First-principles data

At the a mean-field microkinetic model on optB88-vdW//rev-vdW-DF2 (worse than guessing on published processes) level, thermal ALD of NbSi2 on Si-terminated NbSi2(10-12) from NbCp(CO)4, then Si3H8 (doses: 10 Pa for 2 s then 100 Pa for 10 s, with 5 s purges) (remark: this model missed its lab check; the model has no sink for the precursor's carbon, so any that stays limits growth; saturation is unsure, as dense layers rebuild the surface; no growth of NbSi2, with solid SiC favoured; that may be false, as this functional puts deposition too far uphill) shows a net Nb growth per cycle (400 °C) of 0.00 atoms/nm² and a net Si growth per cycle (400 °C) of 0.00 atoms/nm².